Simulation summary

DFT-r2SCAN run on palladium thallium fluoride PdTl2F6 (Fm-3m, no. 225) finished: E_form = -1.80 eV per atom